Simulation summary

At the HSE06 on r2SCAN+rVV10 geometries level, a parallel bilayer of WS2 in AbA BcB stacking (at +2% biaxial strain, sites lettered from the bottom, anions in capitals) (remark: not checked against measurements) shows an energy splitting of the two highest occupied bands at K of 59 meV and a site-averaged interlayer electrostatic potential difference φ_upper − φ_lower of -53.1 mV.

At the HSE06 on r2SCAN+rVV10 geometries level, untwisted double-layer WSe2 with staggered AbA BcB stacking order (P⊥ = 0.5 GPa, sites bottom → top, anions uppercase) (remark: not checked against measurements) shows an energy splitting of the two highest occupied bands at K of 59 meV and a site-averaged interlayer electrostatic potential difference φ_upper − φ_lower of -50.2 mV.